S (P3_121) by DFT (PBE) (remark: doubtful: it includes the strain energy of another functional's geometry) => energy relative to the P3221 structure 0.11 meV/atom
coloradoite (HgTe) by PET-OMat-S (machine-learned potential) => energy relative to the P3221 structure -46.46 meV/atom